According to PBEsol ΔSCF on r2SCAN+rVV10 geometries, an F atom (bonded to Hf of the surface; accepting an H bond from O) of reacted XeF2 (split into Xe (with no bond to the surface) and 2 × F (on Hf)) on HfO₂(001) (monoclinic, hydroxylated, bridging OH at 7.6 nm⁻²) (adsorbate coverage of 0.95 per nm²) (remark: its lab check passed, but had no case like this; other products may be lower) has a F 1s binding energy (referenced to the vacuum level of the adsorbate-free surface, calibrated to one measured line) of 688.48 eV.